First-principles data

Task: estimate the HSE result for Cs2BaSrSb2 [No. 51] (2:2 superlattice).
Answer: mean distance from Ba to its 4 nearest neighbours 3.472 Å